amorphous InGaZnO4 of low density (4.75 g/cm³), O atom (neighbours Zn at 1.85 Å (which has 3 O), Zn at 1.91 Å (4 O), In at 2.17 Å (5 O); 2.7 Å from the defect) with the most spin in its sphere at interstitial H (charge 0; as H on metal; nearest metals Zn at 1.7 Å, Ga at 2.0 Å, Zn at 3.3 Å, Zn at 3.7 Å and In at 3.7 Å) by r2SCAN meta-GGA (remark: a learned potential made the glass; the structure isn't a minimum in HSE06; this form is never the stable one in HSE06) → contact hyperfine parameter for O-17 -37.0 MHz, smallest-magnitude principal value of the ¹⁷O hyperfine tensor 5.0 MHz, intermediate-magnitude principal value of the ¹⁷O hyperfine tensor 5.0 MHz, largest-magnitude principal value of the ¹⁷O hyperfine tensor -120 MHz